First-principles data

Within transition-state theory on HSE06-D3(BJ)//r²SCAN+rVV10, the reaction OctPO3H2* → OctPO3H2 at a full inhibitor layer of octylphosphonic acid (bound by OctPO3H2 + OH* → PC8H17O3* + H* + H2O; 5.0 per nm²) on OH-terminated amorphous HfO2 (6.7 OH nm⁻²) (in-plane cell area 1.19 nm²) (remark: r2SCAN+rVV10 missed its lab check on layers' densities and losses; from a constrained structure, not a true saddle; one patch of a glass that a learned potential made; with estimated vibrations) is found to have a k_B T² d ln k_fwd/dT at 250 °C of 0.53 eV and a log10 of the forward rate constant in s⁻¹ at 250 °C of 8.4.